Calculated properties

crystal  symmetry  method  result  lab value
LiEuPS<sub>4</sub>  I4<sub>1</sub>/acd  r2SCAN meta-GGA  compression modulus 29 GPa  -
NbW<sub>8</sub>  I4/mmm  r2SCAN meta-GGA  elastic modulus c<sub>11</sub> 525 GPa; elastic modulus c<sub>12</sub> 190 GPa; elastic modulus c<sub>13</sub> 191 GPa; elastic modulus c<sub>33</sub> 525 GPa; elastic modulus c<sub>44</sub> 135 GPa; elastic modulus c<sub>66</sub> 134 GPa  -
SrNi3Ti4O12  Im-3  r²SCAN+U  depth of the other spin channel's band edge below the valence band maximum 0.80 eV; energy of the other spin channel's band edge above the conduction band minimum 0.01 eV  -
Mg(NH<sub>3</sub>)<sub>2</sub>I<sub>2</sub>  C2/m  r²SCAN+rVV10  DOS effective mass m<sub>d</sub>* of the conduction band 0.31 m0; N<sub>c</sub> at 300 K 4.4e+18 cm⁻³; energy separation to the next conduction band 0.65 eV; hole eff. mass 1.2 m0; hole DOS effective mass 1.9 m0; effective density of states in the valence band at 300 K 6.5e+19 cm⁻³  -
Y3Mg2Au3Sn  Amm2  r2SCAN meta-GGA  DOS at E<sub>F</sub> with SOC 0.47 per eV per atom  -
thallium indium disulfide-III  -  HSE06 hybrid DFT  theoretical energy gap 0.97 eV  TlInS2 (C2/c): band gap = 2.2 eV (indirect)
KScCu<sub>2</sub>P<sub>2</sub>  P-3m1  r2SCAN meta-GGA  unscreened plasma frequency 2.11 eV; square root of the mean-square Fermi velocity 3.90 ×10⁵ m/s; ρ<sub>0</sub> × λ 54.4 ×10⁻¹⁶ Ω m²; smallest principal plasma frequency 0.21 eV; largest intraband plasma frequency 2.58 eV; product of resistivity and electron mean free path along the most favourable axis 36.6 ×10⁻¹⁶ Ω m²  -
Pt5GaAl2  Pbam  r2SCAN meta-GGA  reflectance at 450 nm 54 %; reflectance at 550 nm 59 %; reflectance at 633 nm 61 %; reflectance at 650 nm 61 %  -